Simulation summary

ωB97M-V//r2SCAN+rVV10 gives the reaction [C4H7O2]* + Ru(EtCp)2 → EtCp* + [C4H7O2]Ru(EtCp) (Ru(EtCp)2 = bis(ethylcyclopentadienyl)ruthenium) at a full inhibitor layer of butanoic acid (bound by nPrCOOH + OH* → C4H7O2* + H2O; 3.4 per nm²) on amorphous SiO2 with 4.1×10¹⁴ OH/cm² (1.45 nm² cell) (remark: not checked against measurements; a higher saddle may lie on the way; from a constrained structure, not a true saddle; one patch of a glass that a learned potential made; the slab has a lower form) a TS energy relative to separated reactants of 3.23 eV and an activation barrier relative to the adsorbed state of 4.23 eV.